With DFT-r2SCAN, we obtain for Cs2Pd3Se4 (#69) a formation energy of -0.9 eV per atom.
With DFT-r2SCAN, we obtain for Hf2Zr7N10 (#166) a formation energy of -1.9 eV per atom.
Calculations on PbTeO4 (C2/c) with r2SCAN+rVV10 yield a formation energy of -1.3 eV per atom.
With r2SCAN+rVV10, we obtain for BiVWO7 (#2) a formation energy of -2.2 eV per atom.
With DFT-r2SCAN, we obtain for MnRhPdIn (#11) a formation energy of -0.6 eV per atom.
With r2SCAN+rVV10, we obtain for CsLi3Ba4As3 (#187) a formation energy of -0.9 eV per atom.
Calculations on copper(I) perrhenate (#63) with r2SCAN+U yield a formation energy of -1.5 eV per atom.
Calculations on Mn10B4AsP (I422) with DFT-r2SCAN yield a formation energy of -0.4 eV per atom.
Calculations on Cs6W2O9 (#225) with DFT-r2SCAN yield a formation energy of -2.2 eV per atom.
Calculations on Ag3TaTe4 (#215) with r2SCAN+rVV10 yield a formation energy of -0.2 eV per atom.
With DFT-r2SCAN, we obtain for Pd2PtCu4 (R-3m) a formation energy of -0.1 eV per atom.
Calculations on MgInO(BO3) (#62) with r2SCAN+rVV10 yield a formation energy of -2.5 eV per atom.